Calculated properties

1. BaMg3Ag (P63/mmc, hexagonal): DFT (r2SCAN) plasma frequency 3.88 eV, rms Fermi velocity 4.58 ×10⁵ m/s, resistivity times mean free path 16.9 ×10⁻¹⁶ Ω m², lowest plasma frequency 3.76 eV, highest plasma frequency 4.09 eV, resistivity times mean free path along best axis 16.3 ×10⁻¹⁶ Ω m²
2. Mg8PdBi2 (C2/m, monoclinic): DFT (r2SCAN) interband ε2 (3 eV) 12, interband ε2 (5 eV) 3.5
3. CaYGa (P63/mmc): DFT (r2SCAN) reflectance (450 nm) 43 %, reflectance (550 nm) 57 %, reflectance (633 nm) 55 %, reflectance (650 nm) 55 %
4. GdYO3 (Pnma, orthorhombic), Mössbauer signal from 155Gd nuclei: DFT (r2SCAN) isomer shift against a source in SmPd3 (Gd) 0.45 mm/s, quadrupole coupling (Gd) 9.16 mm/s, field gradient Vzz (Gd) 20.8 ×10²¹ V/m², field gradient's asymmetry (Gd) 0.60
5. strontium disulfide (I4/mcm, tetragonal): DFT (r2SCAN) volume 24 Å³/atom
6. ZrAu (P4/mmm, tetragonal): DFT (r2SCAN) states at Fermi level with spin-orbit coupling 0.84 per eV per atom
7. Fe2Pt9Au (P4/mmm, tetragonal): DFT (r2SCAN) elastic constant (C11) 315 GPa, elastic constant (C12) 211 GPa, elastic constant (C13) 203 GPa, elastic constant (C33) 310 GPa, elastic constant (C44) 80.7 GPa, elastic constant (C66) 109 GPa
8. TiNbVZn (P4mm, tetragonal): DFT (r2SCAN) interband ε2 (0.5 eV) 88, interband ε2 (0.75 eV) 58, interband ε2 (1 eV) 39, interband ε2 (1.25 eV) 29, interband ε2 (1.5 eV) 27, interband ε2 (2 eV) 22
9. RbB3N2H12 (P21/c, monoclinic): DFT (r2SCAN) bulk modulus 13 GPa
10. Cs4NpO5 (I4/m): r2SCAN+rVV10 net moment 0.0 μB/atom
11. RbNp2Cl8 (P-1): r2SCAN+U net moment 0.6 μB/atom
12. BaNdMn2O5 (P4/mmm): r2SCAN+U interband ε2 (3 eV) 0.73, interband ε2 (5 eV) 1.3